Computed values

- orthorhombic TiMoSiGe in Pmm2: r²SCAN formation energy from the elements -0.27 eV per atom
- cubic Sc-Ag-Cu-Sn compound ScAgCuSn in F-43m: BEEF-vdW formation energy from the elements -0.25 eV per atom
- trigonal Al3PAs2 in P3m1: LDA formation energy from the elements -0.51 eV per atom
- cubic Li-Ru-Pd-In compound LiRuPdIn in F-43m: PBEsol formation energy from the elements -0.09 eV per atom